Computed values

Compound  Case  Functional  Remark  Result
OH-terminated amorphous SiO2 (4.1 OH nm⁻²)  band of the O-H stretch of hydrogen-bonded OH bonded to Si (one mode per cell) at the reacting site after the step O-H* + O-HfI3* → (O)2HfI2* + HI (earlier: HfI4 binds at O-H and loses I as HI), A_cell = 1.5 nm²  rev-vdW-DF2  one small patch, and a learned potential made the glass; the product may have lower forms  bond length averaged over the stretching bonds 0.985 Å
hydroxylated m-HfO2(-111) (2.3 terminal OH and 2.3 μ-OH per nm²)  band of the O-H stretch of hydrogen-bonded OH bonded to two Hf (the higher in wavenumber of 2 such; one mode per cell) at the reacting site after the step O-H* + Si(nPr)Cl3 → O-Si(nPr)Cl2* + HCl, A_cell = 1.3 nm²  rev-vdW-DF2  the product may have lower forms  bond length averaged over the stretching bonds 0.997 Å
OH-terminated amorphous InGaZnO4 (6.9 OH nm⁻²)  band of the Al-O stretch of OH bonded to Al and In (2 modes per cell) at the reacting site before the step O-H* + O-AlMe2* → (O)2AlMe* + CH4 (earlier: AlMe3 monomer binds at O-H and loses Me as CH4), A_cell = 1.2 nm²  rev-vdW-DF2  one small patch, and a learned potential made the glass  bond length averaged over the stretching bonds 1.878 Å
clean α-Al2O3(0001) surface  band of the antisymmetric Si-C stretch of CH3 bonded to Si (mixed with the rock of CH3 bonded to Si; the lower in wavenumber of 2 such; one mode per cell) at the reacting site after the step SiMe2(NMe2)2 → SiMe2(NMe2)* + NMe2*, A_cell = 1.4 nm²  rev-vdW-DF2  other bonds also changed, which the equation doesn't show; the product may have lower forms  bond length averaged over the stretching bonds 1.864 Å
otherwise H-covered Si(110)  band of the Ge-H stretch of GeH bonded to Ge and two Si (one mode per cell) at the reacting site before the step Br* + H* → HBr(g) (at two bonded surface atoms (Ge-Br and Ge-H)), 1.3 nm² cell  GGA-PBEsol  -  bond length averaged over the stretching bonds 1.546 Å
β-Si3N4(0001) with 6.0 NH2 and 6.0 NH per nm²  band of the symmetric B-H stretch of BH2 bonded to B and N (2 modes per cell) at the reacting site after the step N-H* + B2H6 → N-B2H5* + H2, 1.5 nm² cell  rev-vdW-DF2  the product may have lower forms  bond length averaged over the stretching bonds 1.207 Å
AlN(10-10) with OH and H coadsorbed one per site on all first-layer Al and N atoms respectively  band of the antisymmetric Mo-O stretch of O bonded to Mo (mixed with the bend of NH bonded to three Al; one mode per cell) at the reacting site after the step O-H* + MoO2Cl2 → O-MoO2Cl* + HCl, A_cell = 0.9 nm²  rev-vdW-DF2  the product may have lower forms  bond length averaged over the stretching bonds 1.711 Å
Ru(0001) (clean)  band of the antisymmetric Mo-O stretch of O bonded to Mo and Ru (one mode per cell) at the reacting site before the step MoO2Cl* → MoO2* + Cl* (earlier: MoO2Cl2 dissociates at its bond to Cl), A_cell = 1.0 nm²  GGA-PBEsol  -  bond length averaged over the stretching bonds 1.782 Å
Cu(100) (clean)  band of the symmetric Cu-N stretch of N bonded to two C and two Cu (mixed with the motion of the slab's own bonds; one mode per cell) at the reacting site after the step SiMe3(NMe2) → SiMe3* + NMe2*, A_cell = 1.0 nm²  GGA-PBEsol  the product may have lower forms  bond length averaged over the stretching bonds 1.982 Å
bare Al(111)  band of the C-H stretch of CH bonded to Al and two C (mixed with the C-H stretch of CH bonded to two C; one mode per cell) at the reacting site after the step RuCp2 → Ru(C5H5)* + C5H5*, 1.1 nm² cell  r2SCAN+rVV10  the product may have lower forms  bond length averaged over the stretching bonds 1.085 Å; bond-projected interatomic force constant in Cartesian coordinates 32.3 eV/Å²
Mo(110) (clean)  band of the antisymmetric C-H stretch of CH3 bonded to three Mo (the lower in wavenumber of 2 such; one mode per cell) at the reacting site after the step AlMe3 → AlMe2* + Me*, A_cell = 1.1 nm²  r2SCAN+rVV10  the product may have lower forms  bond length averaged over the stretching bonds 1.120 Å; bond-projected interatomic force constant in Cartesian coordinates 23.9 eV/Å²
bare Ag(111)  band of the symmetric C-H stretch of CH3 bonded to Si (3 modes per cell) at the reacting site after the step SiMe3(NMe2) → SiMe3* + NMe2*, 1.2 nm² cell  r2SCAN+rVV10  the product may have lower forms  bond length averaged over the stretching bonds 1.097 Å; bond-projected interatomic force constant in Cartesian coordinates 29.3 eV/Å²
Ir(111) with fcc-site O at one-quarter-monolayer coverage in a (2×2) arrangement  band of the symmetric Ru-C stretch of CH bonded to two C and Ru (one mode per cell) at the reacting site after the step RuCp2 → C10H9Ru* + H* (RuCp2 dissociates at a C-H bond of a ring), A_cell = 1.0 nm²  r2SCAN+rVV10  the product may have lower forms  bond length averaged over the stretching bonds 2.216 Å; bond-projected interatomic force constant in Cartesian coordinates 5.3 eV/Å²; relative weight of the specified vibration in the band 72 %
hydroxylated MgO(111), with 13.1 bridging OH per nm²  band of the Si-O stretch of O bonded to three Mg and Si (mixed with the symmetric Mg-O stretch of O bonded to three Mg and Si; one mode per cell) at the reacting site after the step O-H* + SiMe3(NMe2) → O-SiMe3* + HNMe2, 0.9 nm² cell  GGA-PBEsol  the product may have lower forms  bond length averaged over the stretching bonds 1.630 Å
4H-SiC(0001), with one OH on each top Si atom  band of the O-H stretch of hydrogen-bonded OH bonded to Si (the 2nd highest in wavenumber of 3 such; one mode per cell) at the reacting site after the step O-H* + HfCl4 → O-HfCl3* + HCl, 1.0 nm² cell  rev-vdW-DF2  an idealized termination; the product may have lower forms  bond length averaged over the stretching bonds 0.987 Å
bare La2O3(0001) in its hexagonal phase  band of the C-H stretch of CH3 bonded to N (the 3rd highest in wavenumber of 3 such; one mode per cell) at the reacting site after the step SiMe3(NMe2) → SiMe3* + NMe2*, A_cell = 1.2 nm²  r2SCAN+rVV10  the product may have lower forms  bond length averaged over the stretching bonds 1.124 Å; bond-projected interatomic force constant in Cartesian coordinates 21.5 eV/Å²